Calculated properties

crystal & case & functional & remark & result \\
\hline
the aqueous oxidation of the Ge-Ge bond of GeH(OH)2-GeH3 (a cluster model of germanium) by H2O2 with HCl & 3 further explicit waters, etchant at 1 mol/L, its parts already together, multistep oxidation & ωB97M-V/SMD//B3LYP-D4 & this method missed its lab check; probably too high, as this functional overestimates saddles with a long O-O bond & Gibbs free energy of TS2 (Ge–O formation, Ge–Ge and O–O cleavage, H transfer) relative to the separated reactants at 25 °C 141.0 kJ mol⁻¹ \\
aqueous cleavage of the Ge-Ge bond of Ge(OH)-Ge at a corner of a ten-atom cage cut from germanium and capped with H, as on a (111) face (a cluster model of germanium) by HF & associative attack at 1 molar etchant, with 3 more water molecules included explicitly & ωB97M-V/SMD//B3LYP-D4 & this method missed its lab check; no saddle was found, so a constrained structure stands in for it & free energy of the Ge–Ge cleavage transition state TS2 at 25 °C relative to the reactants at infinite separation 130.1 kJ mol⁻¹ \\